Computed values

With r²SCAN+rVV10, we obtain for half-Heusler GePtTi a net spin moment of 0.00 μ_B/atom. With r2SCAN meta-GGA, we obtain for defect pyrochlore CsO6W2 a Wulff shape elongation of 1, an equilibrium morphology flatness of 1, a ⟨γ⟩_Wulff of 0.639 J/m2, a formation energy at a particle size of 5 nm of -2.269 eV atom⁻¹ and a particle sphericity from the Wulff construction of 0.96.